Compound & Case & Theory & Remark & Log10 of the net rate per site in s⁻¹, ignoring competing reactions (150 °C) & Log10 of the net rate per site in s⁻¹, ignoring competing reactions (250 °C) & Log10 of the net rate per site in s⁻¹, ignoring competing reactions (350 °C) & Log10 of the net rate per site in s⁻¹, ignoring competing reactions (450 °C) \\
\hline
methyl-functionalized amorphous SiO$_2$ (model of SiOCH) with 2.8 Si-CH$_3$/nm² and 1.4 OH/nm² & reaction C4H10O3P* + H2O → BuPO3H2 + OH* at a full inhibitor layer of butylphosphonic acid (bound by BuPO3H2 + OH* → PC4H10O3* + H2O; 0.7 per nm²), 1.45 nm² cell, gas at 10 Pa & transition-state theory on r2SCAN+rVV10 & this method missed its lab check on layers' densities and losses; one patch of a glass that a learned potential made; the adsorbed product is no minimum; the products lie above the transition state; the saddle covers only an earlier part of the step; the slab may have a lower form & -1.1 & -0.7 & -0.5 & -0.3 \\